aluminum nitride, Sn-for-Al substitution (Sn_Al), charge 0, spin 1/2, about Cs symmetry, nucleus: Al with 4 N at 1.89 to 1.90 Å, 5.24 Å from the atom with the most spin, mean of 2 alike by PBEsol on HSE06 geometries (remark: this charge is never the stable one) => aluminum-27 nuclear quadrupole coupling eQV_zz/h 1.58 MHz, N↑ − N↓ in the atom's Voronoi cell 0.003 electrons
α-Al2O3 (R-3c), Ca on Al's site next to N on O's site, charge -1, spin 1/2, about C1 symmetry, nucleus: Al with 5 O at 1.88 to 1.97 Å and 1 N at 1.96 Å, 1.96 Å from the atom with the most spin by DD-PBE0 on HSE06 geometries => aluminum-27 nuclear quadrupole coupling eQV_zz/h -5.43 MHz, N↑ − N↓ in the atom's Voronoi cell -0.002 electrons